Simulation summary

According to r2SCAN shifted to the HSE06 gap, K3Cr11S18 [C2/m] has a n at 589 nm along the indicatrix axis 23° from the crystallographic c axis of 3.08, a real part of the refractive index at 589 nm with the electric field 13° off the a axis of 3.15 and an index of refraction for b-polarized light (589 nm) of 3.31.